Calculated properties

cubic CmO$_2$ in Fm$\bar{3}$m
functional: DFT-HSE06
remark: doubtful
calculated VBM–CBM gap: 0.0 eV

rhombohedral Al$_2$B$_3$P$_4$As (11$\bar{2}$0) in R3m, 5.2 Å thick layer
functional: r²SCAN+D4
remark: doubtful: so small a gap may close between the k-points
calculated VBM–CBM gap: 0.0 eV

monoclinic Zn$_7$CdTe$_8$ in Cm, Cu$_{Zn}$ (site 6 of 7), 1/21 substitution
functional: DFT-r2SCAN
substitution energy: 1.3 eV

trigonal Pt$_5$S$_4$Se$_6$ in P$\bar{3}$m1, neutral Pt$_{i}$, vs. pure elements, 60 atoms/cell
functional: HSE06+D3(BJ)
remark: doubtful: it includes the strain energy of another functional's geometry
formation energy: 1.5 eV

triclinic PtCo$_2$Ni$_2$Fe$_{11}$ in P1, dopants on nearby sites
functional: DFT-r2SCAN
remark: doubtful: the reference from which the result counts may be unsound
energy of the pair relative to the two isolated defects: 0.296 eV

cubic CoIrGe$_2$ (110) in Fm$\bar{3}$m, 4.2 Å thick layer
functional: DFT-r2SCAN
γ$_{surf}$: 0.9 J m-2

tetragonal Sc$_3$Ba$_4$O$_{10}$ in I4/mmm, Sr$_{Ba}$ (12-fold site), 1/8 substitution
functional: DFT-HSE06
electronic DOS in a window of about ±0.4 eV centered on the Fermi energy: 0.676 states/eV per atom

monoclinic Y$_3$Te$_2$S$_2$ (001) in C2/m, 7.2 Å thick layer
functional: r²SCAN+rVV10
γ$_{surf}$: 0.6 J m-2